Computed values

PBE0 gives tetragonal thallium gallium ditelluride (I4/mcm) a theoretical E$_{g}$^dir of 1.61 eV.